Computed values

Crystal; Space group; Theory; Result
dolomite-type barium titanium borate; -; DFT-r2SCAN; bulk modulus 106 GPa
HfLiS2; #194; rev-vdW-DF2; E_f -1.61 eV atom⁻¹